Computed values

With PET-OMat-S (machine-learned potential), we obtain for LaAuPdIn (R3m) an average volume per atom of 23.6 Å3/atom.
With r2SCAN+D3(BJ), we obtain for BaBi2O4 (C2/m) (at 4.5 GPa) an average volume per atom of 17.1 Å3/atom.
Calculations on CsHf2N3 (P-3m1) with PBEsol yield an average volume per atom of 14.9 Å3/atom.
With rMS-RPBEl, we obtain for NbPd2Ti (P4/mmm) an average volume per atom of 15.7 Å3/atom.
With r2SCAN, we obtain for Cu3Si (Pm-3m) an average volume per atom of 11.6 Å3/atom.
With PET-OMat-S (machine-learned potential), we obtain for GaIr2Mo (P4/mmm) an average volume per atom of 14.6 Å3/atom.
Calculations on BaGaMgSn2 (I-4m2) with r2SCAN yield an average volume per atom of 28.6 Å3/atom.
With OFR2, we obtain for Cu2Ga3La (P6/mmm) an average volume per atom of 16.8 Å3/atom.
With HSE06, we obtain for CdSe3TeZn3 (R3m) an average volume per atom of 26.0 Å3/atom.
Calculations on O3ScY (P21/m) with B3LYP yield an average volume per atom of 14.7 Å3/atom.
Calculations on CaMgSe2 (R3m) with PET-OMat-S (machine-learned potential) yield an average volume per atom of 31.3 Å3/atom.
With HSEsol, we obtain for TaW2Nb (Immm) an average volume per atom of 16.3 Å3/atom.
With PET-OMat-S+D3(BJ) (machine-learned potential), we obtain for NaSbTe2 (P4mm) an average volume per atom of 30.1 Å3/atom.
Calculations on NbRuSi (P-6m2) (+1% biaxial strain in the (10-10) plane) with MS1 yield an average volume per atom of 14.9 Å3/atom.
With r2SCAN, we obtain for Au4Pt (I4/m) an average volume per atom of 17.0 Å3/atom.
Calculations on MoV4Zr (F-43m) with optB88-vdW yield an average volume per atom of 15.3 Å3/atom.